{"compound": "diamond cubic Si", "space_group": "Fd-3m", "system": "substitutional nitrogen", "method": "HSE06", "ZPL position for electron capture by a center of charge +1 [eV]": 0.81, "Franck–Condon shift for electron capture at charge +1 [eV]": 0.29, "avg. phonon energy (e⁻ capture at q = +1) [meV]": 20, "lower bound on the HR factor for electron capture at charge +1": 15.0, "classical energy barrier to non-radiative electron capture by the defect in charge state +1 [eV]": 0.23, "photoluminescence peak energy for radiative recombination of a conduction-band electron with the defect in charge state +1 [eV]": 0.52}
{"compound": "AuNa2RbO2", "space_group": "Pnnm", "method": "r2SCAN", "electric field gradient V_zz at Au [×10²¹ V/m²]": -56.0, "EFG asymmetry (Au)": 0.00, "magnitude of e²qQ/h at the Au site [MHz]": 741, "highest NQR transition frequency for Au [MHz]": 371}
{"compound": "amorphous LaSiO (atomic ratio La:Si:O = 18.2:18.2:63.6)", "system": "copper in an interstitial position, ⟨…⟩ over sites", "method": "HSE06", "remark": "this method failed its lab check; a learned potential made the glass; only 1 of 6 sites gave a value", "effective Hubbard correlation energy U of the defect in the +2 charge state [eV]": 2.28}
{"compound": "film of a-TiO2 on InGaSb2", "method": "r2SCAN", "remark": "a learned potential made the glass; this method failed its lab check", "insulator mass density ρ [g/cm3]": 3.211, "optical permittivity of the dielectric": 4.547}
{"compound": "Ni2CuAgN", "space_group": "P4/mmm", "method": "r2SCAN", "elastic stiffness C11 [GPa]": 338, "elastic stiffness C12 [GPa]": 152, "elastic stiffness C13 [GPa]": 123, "elastic stiffness C33 [GPa]": 276, "elastic stiffness C44 [GPa]": 57.6, "elastic stiffness C66 [GPa]": 68.1}
{"compound": "ZnIrNiY2", "space_group": "Imm2", "method": "r2SCAN", "electric field gradient V_zz at Ir [×10²¹ V/m²]": -28.1, "EFG asymmetry (Ir)": 0.90, "magnitude of e²qQ/h at the Ir site [MHz]": 555, "highest NQR transition frequency for Ir [MHz]": 313}
{"compound": "V2AgBr8", "space_group": "C2/m", "method": "HSE06", "calculated bandgap [eV]": 0.31}
{"compound": "Fe4Pd5Cu", "space_group": "P4/mmm", "method": "r2SCAN with spin–orbit coupling", "MAE/V [MJ/m³]": 0.25, "magnetic anisotropy energy (MAE) [meV per magnetic atom]": 0.053, "μ₀H_K [T]": 0.51, "hardness parameter κ": 0.46, "theoretical maximum energy product [kJ/m³]": 288}
{"compound": "rhombohedral perovskite AlLaO3", "system": "nitrogen-on-oxygen substitution complexed with a nitrogen-on-oxygen substitution", "method": "r2SCAN", "binding energy of the complex ((N_O–N_O)^{•••} formed from N_O^{×} + N_O^{•••}, energy cost of separating the pair) [eV]": 3.73, "binding energy of the complex ((N_O–N_O)^{•} formed from N_O^{×} + N_O^{•}, energy cost of separating the pair) [eV]": 1.86, "binding energy of the complex ((N_O–N_O)′′ formed from N_O′ + N_O′, energy cost of separating the pair) [eV]": -0.19}
{"compound": "IrNi4Fe3", "space_group": "C2/m", "method": "r2SCAN with spin–orbit coupling", "orbital magnetic moment of iridium with spins along [1 0 −0.27] [μB]": 0.103, "orbital magnetic moment of iridium with spins along [0.55 0 1] [μB]": 0.101}
{"compound": "Y3LiSi2O8F2", "space_group": "C2/c", "system": "p-type carriers", "method": "r2SCAN with spin–orbit coupling", "remark": "The holes are so heavy that they may hop rather than move in bands, which the calculation assumes", "(S²σ/τ)_max at room temperature [×10¹⁰ W/(m K² s)]": 9.0, "(S²σ/τ)_max at T = 600 K [×10¹⁰ W/(m K² s)]": 11, "(S²σ/τ)_max at T = 900 K [×10¹⁰ W/(m K² s)]": 12}
{"compound": "ZnIrCa3", "space_group": "P2_1/c", "system": "193Ir nuclear gamma resonance (NGR) spectrum", "method": "r2SCAN", "Ir Mössbauer ΔE_Q [mm/s]": -2.54, "electric field gradient V_zz at Ir [×10²¹ V/m²]": -15.6, "EFG asymmetry (Ir)": 0.57}
{"compound": "SnCdTl2S4", "space_group": "I-42m", "method": "r2SCAN+rVV10", "rms displacement of Tl along c at 298 K [Å]": 0.185, "root mean square atomic displacement (Tl, ⊥ c, 298 K) [Å]": 0.206, "rms displacement of Cd along c at 298 K [Å]": 0.103, "root mean square atomic displacement (Cd, ⊥ c, 298 K) [Å]": 0.193, "rms displacement of Sn along c at 298 K [Å]": 0.099, "root mean square atomic displacement (Sn, ⊥ c, 298 K) [Å]": 0.129}
{"compound": "film of a-Ti0.9Y0.1O1.95 on SiGe3", "method": "r2SCAN with hybrid band edges", "remark": "a learned potential made the glass; this method failed its lab check", "conduction band offset (CBO, the insulator relative to the semiconductor) [eV]": 1.003}
{"compound": "IrRhMg2O8", "space_group": "Cmmm", "method": "r2SCAN", "EFG asymmetry (Rh)": 0.18}
{"compound": "VRuSe4", "space_group": "P1", "method": "HSE06", "calculated smallest direct gap [eV]": 0.48}
{"compound": "Bi5La8As", "space_group": "I-4", "method": "r2SCAN", "asymptotic Curie temperature [K]": 216}
{"compound": "Lu2(CN2)3", "space_group": "R-3c", "system": "at 300 K", "method": "r2SCAN", "phonon frequency below which 50% of the heat is carried [1/cm]": 45, "phonon frequency below which 90% of the heat is carried [1/cm]": 139}
{"compound": "Ca3Sr3Ba", "space_group": "R-3", "method": "r2SCAN", "plasma frequency ω_p [eV]": 0.64, "rms band velocity at the Fermi level [×10⁵ m/s]": 1.59, "λ × ρ_0 [×10⁻¹⁶ Ω m²]": 210, "ω_p,min [eV]": 0.61, "maximum plasma energy ħω_p [eV]": 0.70, "ρλ product along the best axis [×10⁻¹⁶ Ω m²]": 185}
{"compound": "LuBiO3", "space_group": "C2/c", "system": "Pb on Bi's site, in the growth that favours it most", "method": "r2SCAN with HSE06 band edges", "formation energy at the VBM for charge state +1 [eV]": 0.01}
{"compound": "Cu2CdGeSe2S2", "space_group": "C2", "method": "r2SCAN", "root mean square displacement (RMSD) of Ge along the crystallographic a axis at 298 K [Å]": 0.089, "√⟨u_b²⟩ of Ge at 298 K [Å]": 0.092, "rms displacement of Ge along c at 298 K [Å]": 0.092, "root mean square displacement (RMSD) of Se along the crystallographic a axis at 298 K [Å]": 0.105, "√⟨u_b²⟩ of Se at 298 K [Å]": 0.102, "rms displacement of Se along c at 298 K [Å]": 0.100}
{"compound": "Ag2ScInO4", "space_group": "P-3m1", "system": "Mg on In's site, in equilibrium with the phases into which the crystal would decompose", "method": "r2SCAN with HSE06 band edges", "remark": "further charges may be stable", "ΔH_f (E_F = E_VBM + E_g/2) [eV]": 0.46}
{"compound": "IrIn2O6", "space_group": "P4_2/mnm", "method": "r2SCAN", "size of the spin moment per iridium atom with spin-orbit interaction included [μB]": 0.26}
{"compound": "HgCu2I3Cl", "space_group": "Cm", "method": "r2SCAN+rVV10", "magnitude of e²qQ/h at the Hg site [MHz]": 193, "highest NQR transition frequency for Hg [MHz]": 100}